Calculated properties

Hf3TiTe8 (R-3m), sheet, 3 layers; r2SCAN+D3(BJ) (remark: doubtful); mean density of states in a window of roughly ±0.2 eV centred on E_F 0.206 states/eV per atom
Cd3Zn2S2Te3 (Imm2), (100) surface, 4.3 Å film; PBEsol; E_vac − E_VBM 5.07 eV